Computed values

At the r2SCAN + transition-state theory with r2SCAN vibrations level, Zr4Al3 (P6/mmm) (stoichiometric crystal) (remark: this method missed its lab check on diffusion in compounds; leaves out a mechanism that could be faster; a lower path may exist) shows an E_a of Al net-transport diffusivity (not tracer) at 300 °C, ⊥ c of 3.30 eV, a log10 of the mass-transport (not tracer) diffusion coefficient of Al in cm²/s at 100 °C in the basal plane of -45.9, a log10 of the mass-transport (not tracer) diffusion coefficient of Al in cm²/s at 300 °C in the basal plane of -30.4, a log10 of the mass-transport (not tracer) diffusion coefficient of Al in cm²/s at 400 °C in the basal plane of -26.1, a pre-exponential factor of the net-transport (non-tracer) diffusion coefficient of Al in the basal plane of 0.04 cm²/s and an activation volume for net-transport (non-tracer) diffusion of Al in the basal plane of 0.70 atomic volumes.
According to r2SCAN + transition-state theory with r2SCAN vibrations, Al₃Ni intermetallic (Pnma, orthorhombic) (Ni-rich by 0.2 at.%) (remark: this method missed its lab check on diffusion in compounds; leaves out a mechanism that could be faster; a lower path may exist) has an Arrhenius activation energy of the c-axis mass-transport diffusion coefficient of Al (not the tracer coefficient) at 300 °C of 1.70 eV, a lg D of Al parallel to c at 100 °C, mass-transport diffusivity rather than tracer diffusivity, D in cm² s⁻¹ of -24.9, a lg D of Al parallel to c at 300 °C, mass-transport diffusivity rather than tracer diffusivity, D in cm² s⁻¹ of -16.9, a lg D of Al parallel to c at 400 °C, mass-transport diffusivity rather than tracer diffusivity, D in cm² s⁻¹ of -14.7, a c-axis diffusion prefactor D_0 for net mass transport of Al (non-tracer) of 0.01 cm²/s and an activation volume ΔV* of the net-transport diffusion coefficient of Al along c (not the tracer coefficient) of 0.80 atomic volumes.
At the r2SCAN + transition-state theory with r2SCAN vibrations level, CuAl₂ intermetallic (I4/mcm, tetragonal) (Cu-rich by 0.2 at.%) (remark: this method missed its lab check on diffusion in compounds; a lower path may exist) shows an E_a of Al net-transport diffusivity (not tracer) at 300 °C, ⊥ c of 1.55 eV, a log10 of the mass-transport (not tracer) diffusion coefficient of Al in cm²/s at 100 °C in the basal plane of -23.6, a log10 of the mass-transport (not tracer) diffusion coefficient of Al in cm²/s at 300 °C in the basal plane of -16.3, a log10 of the mass-transport (not tracer) diffusion coefficient of Al in cm²/s at 400 °C in the basal plane of -14.2, a pre-exponential factor of the net-transport (non-tracer) diffusion coefficient of Al in the basal plane of 0.002 cm²/s and an activation volume for net-transport (non-tracer) diffusion of Al in the basal plane of 0.98 atomic volumes.
At the PBEsol + transition-state theory with r2SCAN vibrations level, Ni₅Al₃ intermetallic (Cmmm, orthorhombic) (0.2 at.% Ni excess, a < b) (remark: the same calculation in r2SCAN missed its lab check on diffusion in compounds; a lower path may exist) shows an Arrhenius activation energy of the c-axis mass-transport diffusion coefficient of Al (not the tracer coefficient) at 300 °C of 2.61 eV, a lg D of Al parallel to c at 100 °C, mass-transport diffusivity rather than tracer diffusivity, D in cm² s⁻¹ of -37.5, a lg D of Al parallel to c at 300 °C, mass-transport diffusivity rather than tracer diffusivity, D in cm² s⁻¹ of -25.2 and a lg D of Al parallel to c at 400 °C, mass-transport diffusivity rather than tracer diffusivity, D in cm² s⁻¹ of -21.8.